Relaxed structures from a DFT study of these cases:
- an O vacancy with added H near the interface of monoclinic HfO2(001) on amorphous SiO2
- an O vacancy near the interface of monoclinic HfO2(001) on amorphous SiO2

They can include metastable forms and reference structures, such as a clean host or a free molecule. Learned potentials proposed many of the starting structures, and made any amorphous part.

A periodic cell (HHf50O177Si39, charge +2, net moment 1 μB), relaxed in r2SCAN:
267
Lattice="11.4649 0 0 0.1224 11.5557 0 0 0 26.6217" pbc="T T T"
O 0.522 4.077 0.041
O 10.46 1.839 0.096
O 2.864 8.644 0.078
O 7.935 8.835 0.145
O 3.416 11.319 0.069
O 1.168 6.732 0.207
O 6.124 4.157 0.287
O 2.763 2.29 0.505
O 9.652 5.286 0.542
O 0.572 9.304 0.5
O 7.429 0.263 0.617
Hf 5.658 11.407 0.667
O 5.46 7.04 0.751
Hf 3.548 6.789 0.909
Hf 9.987 9.008 0.971
Hf 0.757 2.238 1.197
Hf 7.752 4.483 1.187
Hf 4.685 3.189 1.343
Hf 9.116 0.76 1.378
Hf 2.374 10.109 1.513
Hf 0.129 5.579 1.568
Hf 6.823 7.992 1.694
O 1.155 0.313 1.763
O 8.281 2.675 1.8
O 3.611 4.923 1.761
O 5.899 9.757 1.945
O 10.619 7.347 2.014
O 5.455 1.467 2.363
O 10.11 10.679 2.413
O 0.904 3.775 2.538
O 7.726 6.138 2.456
O 3.283 8.378 2.559
O 10.789 1.75 2.733
O 3.845 10.993 2.732
O 6.28 4.013 2.795
O 1.662 6.281 2.836
O 8.605 8.646 2.766
O 3.523 2.872 3.208
O 10.318 5.113 3.243
O 8.096 0.515 3.29
O 1.238 9.747 3.268
O 5.859 7.561 3.518
Hf 0.195 0.009 3.641
Hf 7.148 2.275 3.634
Hf 2.62 4.633 3.687
Hf 9.507 6.956 3.714
Hf 4.801 9.389 3.703
Hf 3.942 1.079 3.998
Hf 10.86 3.347 4.141
Hf 6.323 5.61 4.096
Hf 1.77 7.951 4.103
Hf 8.659 10.276 4.119
O 1.926 0.808 4.392
O 8.834 3.033 4.495
O 4.328 5.396 4.526
O 11.228 7.577 4.562
O 6.639 9.903 4.588
O 5.874 1.298 5.035
O 10.531 10.549 5.05
O 1.299 3.647 5.097
O 8.157 5.932 5.145
O 3.663 8.253 5.161
O 11.147 1.468 5.337
O 4.341 10.765 5.305
O 6.572 3.816 5.378
O 2.034 6.092 5.431
H 5.8 7.623 5.368
O 8.962 8.373 5.424
O 3.604 2.087 5.884
O 1.387 8.981 5.916
O 10.477 4.381 5.957
O 5.924 6.889 6.003
O 8.261 11.259 5.967
Hf 6.241 11.104 6.23
Hf 1.595 1.746 6.281
Hf 8.477 4.018 6.338
Hf 10.889 8.624 6.349
Hf 3.815 6.359 6.409
Hf 9.914 0.408 6.718
Hf 5.302 2.797 6.734
Hf 3.119 9.66 6.74
Hf 0.743 5.047 6.797
Hf 7.867 7.289 6.86
O 2.191 11.46 7.042
O 8.962 2.216 7.117
O 4.438 4.612 7.176
O 11.312 6.859 7.247
O 10.898 10.267 7.649
O 6.203 1.098 7.656
O 1.664 3.357 7.705
O 8.62 5.626 7.776
O 4.012 7.951 7.777
O 0.114 1.283 7.938
O 4.969 10.436 7.852
O 7.034 3.639 7.997
O 2.433 5.918 8.047
O 9.351 8.184 8.046
O 8.857 0.092 8.532
O 4.268 2.445 8.534
O 2.037 9.304 8.507
O 11.169 4.703 8.635
O 6.686 7.025 8.624
Hf 7.93 1.877 8.918
Hf 1.107 11.119 8.885
Hf 3.325 4.222 9.008
Hf 5.647 8.753 9.003
Hf 10.265 6.503 9.12
Hf 4.723 0.602 9.286
Hf 0.177 2.884 9.387
Hf 9.402 9.841 9.372
Hf 7.105 5.191 9.479
Hf 2.5 7.563 9.493
O 7.387 9.547 9.635
O 2.74 0.234 9.652
O 9.652 2.441 9.864
O 5.106 4.876 9.885
O 0.553 7.088 9.945
O 6.606 0.832 10.244
O 11.287 10.133 10.205
O 2.043 3.175 10.304
O 8.982 5.375 10.409
O 4.457 7.722 10.404
O 0.486 0.988 10.536
O 7.348 3.288 10.543
O 5.128 10.228 10.501
O 2.852 5.603 10.656
O 9.714 7.92 10.728
O 4.34 1.613 11.047
O 2.135 8.829 11.124
O 8.978 10.932 11.128
O 11.269 3.852 11.268
Hf 2.331 1.203 11.536
O 6.728 6.09 11.515
Hf 9.234 3.609 11.62
Hf 7.061 10.463 11.586
Hf 4.72 5.883 11.684
Hf 0.128 8.24 11.748
Hf 6.146 2.183 11.813
Hf 10.769 11.531 11.841
Hf 3.881 9.459 11.937
Hf 1.563 4.584 12.069
O 7.489 8.73 12.287
O 3.053 11.139 12.346
Hf 8.423 7.02 12.398
O 5.017 3.838 12.509
O 1.481 6.86 12.59
O 10.991 9.826 12.71
O 9.652 1.65 12.79
O 2.555 2.872 12.846
O 7.234 0.653 12.867
O 4.027 7.677 13.007
O 0.726 0.644 13.122
O 7.622 3.055 13.057
O 9.356 4.935 13.101
O 5.485 10.496 13.079
O 10.497 7.059 13.173
O 3.292 5.37 13.305
O 4.79 1.568 13.594
Si 4.005 3.073 13.57
Si 2.728 6.87 13.623
Si 8.266 1.687 13.663
O 0.472 4.764 13.671
Si 10.589 5.577 13.966
Si 5.053 0.023 14.256
O 1.612 9.815 14.252
O 8.09 6.966 14.354
Si 0.866 11.295 14.463
O 10.814 11.055 15.032
O 3.876 3.472 15.079
O 2.304 7.406 15.086
O 3.953 10.98 15.079
O 8.223 1.659 15.279
O 6.164 0.239 15.386
Si 1.6 8.802 15.543
O 8.951 9.167 15.517
O 10.405 5.396 15.558
O 1.574 0.428 15.687
Si 8.241 7.71 15.772
O 11.507 8.657 15.921
Si 10.348 9.812 15.988
Si 6.905 1.38 16.25
Si 2.929 11.119 16.314
O 6.014 2.737 16.414
O 6.776 7.864 16.404
Si 4.618 3.578 16.505
O 2.424 9.609 16.693
O 4.788 5.161 16.753
O 9.073 6.967 16.974
Si 10.276 5.894 17.097
O 10.24 10.372 17.479
O 3.461 0.33 17.557
O 3.558 2.977 17.55
O 0.195 6.59 17.564
O 4.584 7.71 17.648
O 7.206 0.783 17.715
Si 6.091 8.322 17.782
Si 4.226 6.145 17.922
O 6.322 9.91 17.854
O 2.649 5.977 18.123
O 10.016 4.742 18.245
Si 3.1 1.685 18.39
O 1.521 1.677 18.693
Si 7.036 11.074 18.724
Si 1.238 6.38 18.777
Si 10.075 10.594 19.06
O 5.02 5.653 19.241
O 6.674 7.703 19.179
O 8.477 10.675 19.367
O 10.745 0.379 19.466
O 1.39 7.735 19.627
O 3.99 1.715 19.718
Si 10.731 4.404 19.7
O 0.673 5.207 19.733
Si 0.397 1.475 19.85
O 10.773 9.372 19.87
O 5.951 11.358 19.885
O 11.041 2.851 19.965
Si 6.172 6.437 20.051
O 7.419 5.471 20.343
Si 0.748 8.93 20.476
O 1.826 10.152 20.46
Si 4.832 0.766 20.707
O 9.827 4.863 20.968
O 1.193 1.027 21.216
O 5.864 1.688 21.53
O 5.481 6.817 21.483
Si 8.353 5.008 21.576
Si 2.199 11.258 21.599
O 3.809 11.547 21.592
O 5.232 4.177 21.969
O 0.538 8.495 22.033
O 7.765 3.587 22.159
Si 6.264 2.99 22.366
Si 5.038 5.681 22.545
O 8.309 6.163 22.746
O 1.696 10.623 23.036
O 3.541 5.801 23.086
Si 0.734 9.336 23.394
O 6.06 2.484 23.909
O 5.981 5.797 23.863
Si 7.375 6.56 24.02
O 10.765 9.795 23.976
O 10.091 0.689 24.331
O 7.103 8.124 24.302
O 11.205 2.983 24.403
O 1.694 4.674 24.354
Si 3.211 5.16 24.538
O 8.254 10.389 24.523
O 3.513 1.425 24.57
O 1.321 8.389 24.578
O 10.691 5.499 24.757
Si 9.785 10.751 24.803
Si 4.796 2.421 24.882
O 4.115 3.874 24.965
Si 0.315 4.353 25.045
Si 11.057 1.61 25.188
Si 7.258 9.382 25.314
O 8.111 5.982 25.367
O 1.097 1.082 25.672
O 3.444 6.215 25.69
Si 9.668 6.198 25.782
O 5.92 10.155 25.757
Si 2.735 1.092 25.951
O 10.117 7.709 26.017
Si 1.365 8.209 26.169
O 5.197 1.81 26.361
O 9.951 10.766 26.435

A periodic cell (HHf50O177Si39, charge +1), relaxed in r2SCAN:
267
Lattice="11.4649 0 0 0.1224 11.5557 0 0 0 26.6217" pbc="T T T"
O 0.528 4.086 0.041
O 10.481 1.844 0.097
O 2.877 8.65 0.083
O 7.935 8.849 0.116
O 3.441 11.328 0.091
O 1.171 6.74 0.196
O 6.134 4.169 0.305
O 2.772 2.302 0.507
O 9.643 5.301 0.535
O 0.585 9.318 0.505
O 7.445 0.268 0.616
O 5.458 7.032 0.743
Hf 5.674 11.413 0.678
Hf 3.548 6.788 0.928
Hf 9.992 9.027 0.964
Hf 0.772 2.241 1.208
Hf 7.748 4.503 1.232
Hf 9.117 0.797 1.391
Hf 4.708 3.196 1.373
Hf 2.402 10.107 1.539
Hf 0.129 5.588 1.563
Hf 6.82 8.001 1.674
O 1.183 0.322 1.774
O 8.298 2.699 1.809
O 3.601 4.91 1.75
O 5.87 9.75 1.916
O 10.63 7.362 1.996
O 5.464 1.46 2.361
O 10.122 10.704 2.398
O 0.905 3.782 2.535
O 7.744 6.176 2.461
O 3.285 8.366 2.561
O 10.805 1.76 2.737
O 8.613 8.679 2.726
O 6.29 4.04 2.831
O 1.666 6.282 2.814
O 3.852 10.971 2.785
O 3.527 2.858 3.224
O 10.322 5.122 3.228
O 8.122 0.562 3.287
O 1.236 9.745 3.267
O 5.874 7.578 3.494
Hf 0.209 0.015 3.643
Hf 7.136 2.307 3.678
Hf 2.605 4.622 3.678
Hf 9.494 6.972 3.687
Hf 4.832 9.353 3.747
Hf 3.973 1.066 4.022
Hf 10.847 3.361 4.147
Hf 1.758 7.942 4.1
Hf 8.667 10.313 4.088
Hf 6.313 5.697 4.175
O 1.935 0.792 4.41
O 8.843 3.051 4.516
O 4.312 5.392 4.479
O 6.661 9.986 4.512
O 11.215 7.572 4.559
O 5.859 1.339 5.029
O 10.542 10.555 5.042
O 1.293 3.637 5.099
O 8.216 5.946 5.118
O 3.627 8.243 5.147
O 11.143 1.471 5.335
O 6.598 3.808 5.409
O 2.032 6.077 5.4
O 8.942 8.405 5.376
O 4.381 10.721 5.36
O 3.591 2.063 5.906
O 1.363 8.971 5.92
O 8.275 11.286 5.943
O 10.48 4.398 5.965
O 5.951 6.635 6.08
Hf 1.589 1.738 6.277
Hf 3.881 6.36 6.335
Hf 10.859 8.62 6.334
Hf 6.291 10.939 6.309
Hf 8.474 4.059 6.358
Hf 9.911 0.411 6.702
Hf 5.316 2.752 6.709
Hf 7.736 7.391 6.737
Hf 3.103 9.647 6.726
Hf 0.761 5.057 6.783
O 2.147 11.439 7.035
O 8.972 2.23 7.128
O 4.391 4.569 7.149
O 11.3 6.859 7.24
O 10.881 10.262 7.642
O 6.208 1.052 7.657
O 1.654 3.358 7.709
O 8.511 5.684 7.814
O 4.03 7.938 7.767
O 0.105 1.282 7.945
O 4.828 10.522 7.923
O 7.034 3.604 8.023
O 2.434 5.926 8.03
O 9.306 8.177 8.029
H 5.733 6.607 8.182
O 8.828 0.065 8.518
O 4.281 2.453 8.537
O 2.037 9.298 8.51
O 11.14 4.696 8.624
O 6.506 6.979 8.638
Hf 7.929 1.843 8.906
Hf 1.096 11.11 8.875
Hf 3.322 4.223 8.971
Hf 5.62 8.912 8.959
Hf 10.238 6.506 9.076
Hf 4.705 0.635 9.292
Hf 9.378 9.816 9.348
Hf 0.168 2.884 9.373
Hf 7.167 5.087 9.513
Hf 2.5 7.553 9.463
O 2.716 0.258 9.658
O 7.38 9.462 9.727
O 5.122 4.906 9.849
O 9.644 2.424 9.876
O 0.539 7.089 9.921
O 11.258 10.116 10.189
O 6.6 0.835 10.26
O 2.033 3.178 10.297
O 9.008 5.344 10.428
O 4.439 7.753 10.395
O 0.466 0.977 10.537
O 5.128 10.274 10.524
O 7.352 3.278 10.565
O 2.858 5.601 10.634
O 9.695 7.899 10.72
O 4.323 1.629 11.069
O 2.111 8.84 11.114
O 8.962 10.935 11.121
O 11.275 3.83 11.279
Hf 2.311 1.21 11.532
O 6.744 6.102 11.505
Hf 9.257 3.58 11.64
Hf 4.725 5.918 11.638
Hf 7.064 10.438 11.621
Hf 0.121 8.231 11.715
Hf 6.137 2.163 11.827
Hf 10.755 11.513 11.824
Hf 3.853 9.466 11.915
Hf 1.572 4.585 12.043
Hf 8.431 7.012 12.406
O 7.539 8.742 12.381
O 3.042 11.151 12.351
O 5.027 3.846 12.49
O 1.481 6.859 12.565
O 10.993 9.813 12.699
O 9.648 1.634 12.803
O 2.554 2.882 12.846
O 7.229 0.635 12.892
O 4.019 7.702 13.003
O 0.704 0.643 13.126
O 7.619 3.041 13.07
O 9.374 4.909 13.119
O 5.469 10.491 13.095
O 10.499 7.049 13.171
O 3.306 5.383 13.275
O 4.796 1.582 13.603
Si 4.011 3.095 13.55
Si 2.727 6.875 13.598
Si 8.263 1.673 13.672
O 0.498 4.768 13.667
Si 10.609 5.569 13.962
Si 5.04 0.03 14.256
O 1.602 9.815 14.251
O 8.09 6.915 14.369
Si 0.843 11.288 14.458
O 10.792 11.035 15.03
O 3.891 3.5 15.061
O 2.296 7.399 15.068
O 3.929 11.011 15.081
O 8.221 1.646 15.291
O 6.144 0.237 15.4
Si 1.597 8.794 15.531
O 8.947 9.134 15.516
O 10.431 5.395 15.559
O 1.535 0.415 15.7
Si 8.235 7.678 15.771
O 11.506 8.643 15.921
Si 10.339 9.788 15.983
Si 6.897 1.376 16.253
Si 2.904 11.117 16.313
O 6.014 2.739 16.419
O 6.771 7.853 16.406
Si 4.619 3.582 16.492
O 2.422 9.597 16.684
O 4.79 5.162 16.761
O 9.061 6.938 16.981
Si 10.278 5.883 17.096
O 3.552 2.97 17.525
O 10.223 10.342 17.477
O 3.43 0.32 17.567
O 0.183 6.594 17.58
O 7.203 0.783 17.72
O 4.58 7.711 17.654
Si 6.091 8.319 17.782
Si 4.221 6.146 17.925
O 6.328 9.906 17.86
O 2.643 5.977 18.12
O 10.024 4.723 18.239
Si 3.094 1.69 18.381
O 1.517 1.706 18.695
Si 7.038 11.074 18.728
Si 1.235 6.376 18.783
Si 10.076 10.586 19.056
O 5.008 5.655 19.247
O 6.673 7.699 19.178
O 10.754 0.375 19.439
O 8.48 10.679 19.374
O 1.391 7.728 19.637
O 3.996 1.725 19.702
Si 10.728 4.398 19.7
O 0.675 5.194 19.733
Si 0.393 1.476 19.846
O 10.778 9.373 19.876
O 5.952 11.363 19.886
O 11.025 2.843 19.975
Si 6.167 6.435 20.052
O 7.412 5.463 20.332
Si 0.754 8.929 20.482
O 1.832 10.15 20.455
Si 4.834 0.78 20.701
O 9.822 4.871 20.96
O 1.189 1.023 21.207
O 5.863 1.707 21.52
O 5.481 6.825 21.481
O 3.686 0.005 21.58
Si 8.348 5.018 21.572
Si 2.201 11.259 21.594
O 5.233 4.191 21.973
O 0.551 8.495 22.037
O 7.764 3.597 22.16
Si 6.262 3.002 22.372
Si 5.038 5.695 22.553
O 8.303 6.187 22.721
O 1.705 10.627 23.029
O 3.542 5.821 23.088
Si 0.741 9.341 23.399
O 6.062 2.486 23.907
O 5.991 5.818 23.859
Si 7.38 6.593 24.007
O 10.767 9.806 23.954
O 10.115 0.7 24.323
O 1.696 4.691 24.349
O 7.1 8.158 24.27
O 11.23 2.984 24.404
Si 3.212 5.175 24.544
O 8.265 10.411 24.501
O 3.527 1.427 24.581
O 1.332 8.407 24.584
O 10.69 5.499 24.754
Si 9.796 10.764 24.795
Si 4.803 2.432 24.893
O 4.123 3.886 24.94
Si 0.321 4.361 25.049
Si 11.08 1.612 25.194
O 8.12 6.018 25.342
Si 7.262 9.41 25.297
O 1.116 1.073 25.671
O 3.447 6.225 25.695
O 5.929 10.191 25.731
Si 9.672 6.213 25.779
Si 2.752 1.095 25.968
O 10.128 7.724 26.005
Si 1.377 8.223 26.18
O 5.208 1.83 26.369
O 9.964 10.772 26.419

A periodic cell (HHf50O177Si39, net moment 1 μB), relaxed in r2SCAN:
267
Lattice="11.4649 0 0 0.1224 11.5557 0 0 0 26.6217" pbc="T T T"
O 0.524 4.081 0.042
O 10.478 1.838 0.098
O 2.869 8.645 0.084
O 7.932 8.842 0.119
O 3.437 11.322 0.08
O 1.157 6.734 0.187
O 6.138 4.167 0.3
O 2.766 2.298 0.502
O 9.641 5.299 0.529
O 0.578 9.315 0.506
O 7.437 0.259 0.623
O 5.446 7.035 0.748
Hf 5.662 11.409 0.708
Hf 3.537 6.787 0.948
Hf 9.987 9.026 0.974
Hf 0.768 2.234 1.213
Hf 7.749 4.496 1.235
Hf 9.108 0.793 1.4
Hf 4.713 3.194 1.381
Hf 2.404 10.103 1.544
Hf 0.128 5.584 1.569
O 3.603 4.902 1.744
Hf 6.818 7.99 1.685
O 1.18 0.318 1.766
O 8.301 2.695 1.804
O 5.886 9.746 1.927
O 10.626 7.357 1.99
O 5.468 1.453 2.357
O 10.117 10.7 2.392
O 0.904 3.776 2.534
O 7.743 6.168 2.459
O 3.289 8.366 2.56
O 10.802 1.755 2.735
O 8.614 8.672 2.729
O 6.286 4.03 2.825
O 1.676 6.279 2.799
O 3.868 10.973 2.756
O 3.534 2.855 3.224
O 10.323 5.119 3.224
O 8.123 0.563 3.294
O 1.238 9.744 3.261
O 5.875 7.571 3.496
Hf 0.204 0.01 3.646
Hf 7.13 2.304 3.69
Hf 2.606 4.613 3.682
Hf 9.493 6.971 3.694
Hf 4.845 9.357 3.764
Hf 3.977 1.052 4.033
Hf 1.762 7.94 4.106
Hf 8.652 10.31 4.105
Hf 10.846 3.356 4.152
Hf 6.311 5.689 4.179
O 1.928 0.796 4.394
O 8.841 3.054 4.511
O 4.311 5.386 4.471
O 11.215 7.564 4.55
O 6.668 9.97 4.523
O 5.849 1.367 5.024
O 10.543 10.552 5.036
O 1.29 3.636 5.095
O 8.219 5.947 5.114
O 3.635 8.226 5.143
O 11.136 1.471 5.33
O 4.363 10.744 5.327
O 6.601 3.814 5.406
O 2.033 6.07 5.392
O 8.945 8.401 5.378
O 3.578 2.055 5.907
O 1.36 8.955 5.907
O 10.48 4.396 5.961
O 8.279 11.262 5.961
O 5.951 6.615 6.068
Hf 1.583 1.725 6.279
Hf 3.883 6.358 6.338
Hf 10.866 8.618 6.336
Hf 8.472 4.062 6.358
Hf 6.294 10.886 6.381
Hf 9.908 0.407 6.705
Hf 5.308 2.744 6.703
Hf 7.721 7.392 6.735
Hf 3.129 9.644 6.715
Hf 0.765 5.055 6.783
O 2.1 11.422 7.005
O 8.967 2.23 7.12
O 4.381 4.561 7.137
O 11.3 6.852 7.235
O 10.872 10.259 7.633
O 6.199 1.072 7.66
O 1.651 3.352 7.706
O 8.506 5.692 7.807
O 4.034 7.915 7.787
O 0.098 1.284 7.947
O 4.656 10.553 7.909
O 7.036 3.616 8.015
O 2.428 5.92 8.022
O 9.311 8.169 8.038
H 5.657 6.675 8.296
O 8.842 0.081 8.533
O 4.286 2.457 8.539
O 2.017 9.283 8.49
O 11.137 4.693 8.619
O 6.505 7.01 8.632
Hf 7.923 1.851 8.902
Hf 5.687 8.997 8.877
Hf 1.102 11.097 8.862
Hf 3.328 4.216 8.962
Hf 10.25 6.51 9.078
Hf 4.737 0.612 9.279
Hf 9.354 9.822 9.347
Hf 0.17 2.881 9.369
Hf 2.521 7.561 9.45
Hf 7.169 5.107 9.493
O 2.714 0.265 9.646
O 5.127 4.942 9.828
O 7.428 9.347 9.846
O 9.643 2.433 9.876
O 0.548 7.09 9.915
O 11.244 10.112 10.179
O 6.628 0.842 10.266
O 2.034 3.18 10.292
O 9.009 5.341 10.414
O 4.436 7.769 10.413
O 0.468 0.98 10.534
O 5.163 10.295 10.503
O 7.345 3.298 10.555
O 2.861 5.599 10.625
O 9.71 7.878 10.746
O 4.333 1.629 11.061
O 2.11 8.858 11.096
O 8.966 10.948 11.129
O 11.28 3.84 11.277
Hf 2.326 1.208 11.509
O 6.753 6.133 11.508
Hf 9.256 3.593 11.626
Hf 4.732 5.958 11.612
Hf 7.086 10.415 11.641
Hf 0.129 8.239 11.704
Hf 6.143 2.164 11.812
Hf 10.762 11.518 11.813
Hf 3.864 9.467 11.877
Hf 1.582 4.59 12.028
O 3.045 11.15 12.339
Hf 8.443 7.026 12.419
O 5.035 3.851 12.474
O 7.605 8.773 12.497
O 1.489 6.873 12.554
O 11.013 9.824 12.697
O 9.656 1.635 12.803
O 2.561 2.889 12.834
O 7.229 0.638 12.9
O 4.017 7.739 13.015
O 0.704 0.647 13.131
O 7.63 3.048 13.059
O 9.393 4.917 13.112
O 5.466 10.488 13.089
O 10.513 7.065 13.198
O 3.323 5.405 13.26
Si 4.02 3.103 13.528
O 4.8 1.588 13.599
Si 2.733 6.889 13.588
Si 8.267 1.679 13.661
O 0.519 4.783 13.667
Si 10.625 5.575 13.96
Si 5.039 0.034 14.24
O 1.602 9.815 14.256
O 8.103 6.881 14.394
Si 0.834 11.284 14.452
O 3.898 3.51 15.043
O 10.785 11.025 15.032
O 2.293 7.393 15.066
O 3.923 11.032 15.072
O 8.216 1.655 15.285
O 6.139 0.233 15.396
Si 1.602 8.791 15.529
O 8.95 9.117 15.544
O 10.443 5.381 15.561
O 1.518 0.406 15.708
Si 8.242 7.657 15.783
O 11.515 8.642 15.939
Si 10.344 9.781 15.989
Si 6.894 1.374 16.238
Si 2.899 11.117 16.303
O 6.006 2.733 16.422
O 6.779 7.835 16.423
Si 4.612 3.579 16.477
O 2.438 9.591 16.68
O 4.786 5.156 16.763
O 9.066 6.918 16.999
Si 10.286 5.867 17.094
O 3.537 2.966 17.506
O 10.235 10.348 17.483
O 3.421 0.315 17.566
O 0.189 6.58 17.584
O 7.205 0.78 17.709
O 4.58 7.706 17.66
Si 6.092 8.314 17.787
Si 4.222 6.14 17.927
O 6.326 9.902 17.86
O 2.646 5.971 18.136
O 10.034 4.709 18.244
Si 3.088 1.689 18.37
O 1.512 1.708 18.697
Si 7.038 11.076 18.717
Si 1.235 6.375 18.789
Si 10.075 10.59 19.058
O 5.013 5.649 19.248
O 6.665 7.705 19.193
O 8.478 10.681 19.369
O 10.748 0.38 19.451
O 1.386 7.733 19.633
O 3.993 1.731 19.691
Si 10.73 4.398 19.71
O 0.674 5.2 19.749
Si 0.394 1.477 19.852
O 10.775 9.38 19.885
O 5.952 11.372 19.876
O 11.031 2.846 19.993
Si 6.162 6.436 20.059
O 7.409 5.467 20.336
Si 0.753 8.932 20.484
O 1.832 10.153 20.453
Si 4.834 0.788 20.69
O 9.817 4.873 20.964
O 1.193 1.024 21.21
O 5.861 1.717 21.508
O 5.471 6.824 21.485
O 3.689 0.008 21.57
Si 8.343 5.024 21.578
Si 2.205 11.258 21.594
O 5.224 4.193 21.977
O 0.557 8.495 22.037
O 7.757 3.604 22.165
Si 6.255 3.005 22.376
Si 5.031 5.697 22.562
O 8.298 6.198 22.72
O 1.711 10.624 23.027
O 3.537 5.827 23.099
Si 0.74 9.343 23.402
O 6.056 2.478 23.904
O 5.992 5.817 23.86
O 10.762 9.813 23.939
Si 7.378 6.601 24.012
O 10.107 0.699 24.323
O 1.694 4.683 24.35
O 7.088 8.162 24.275
O 11.223 2.982 24.406
O 8.259 10.405 24.5
O 3.522 1.429 24.579
Si 3.206 5.175 24.555
O 1.326 8.41 24.585
O 10.689 5.497 24.751
Si 9.79 10.761 24.796
Si 4.799 2.429 24.899
O 4.126 3.887 24.928
Si 0.317 4.357 25.054
Si 11.075 1.608 25.197
O 8.123 6.02 25.336
Si 7.254 9.412 25.31
O 1.112 1.065 25.658
O 3.439 6.221 25.706
O 5.923 10.193 25.742
Si 9.675 6.216 25.78
Si 2.747 1.091 25.967
O 10.126 7.728 25.996
Si 1.368 8.221 26.184
O 5.205 1.829 26.37
O 9.962 10.766 26.414
